Calculated properties

According to r²SCAN+rVV10, (001)-oriented polar orthorhombic Hf₀.₅Zr₀.₅O₂ (space group Pca2_1) between short-circuited titanium-terminated TiN(111) electrodes (8 cation planes thick, ordered alloy, rock-salt TiN strained to fit the film, single domain, polarization counted from cubic fluorite, with Al in place of all the outermost cations and 1/2 O removed for each outermost cation at its top interface, polarized away from the top interface) (remark: the same calculation in HSE06 missed its lab check; the film became distorted at an interface) has an n-type SBH (polarization away from the interface) of 1.52 eV, an electron Schottky barrier height with polarization pointing toward the interface of 0.37 eV, a depth of the valence-band maximum below the electrode Fermi level (P away from the interface) of 3.07 eV and a Φ_p (P pointing toward the interface) of 4.21 eV.